Computed values

N3NbTaZr (space group C2/c) was studied in CHGNet 0.3.0 (machine-learned potential), where its atomic volume equals 11.3 Å^3/atom.
Within PET-OMAD-S (machine-learned potential), TiTaW2N4 (space group P3m1) is found to have an atomic volume of 11.9 Å^3/atom.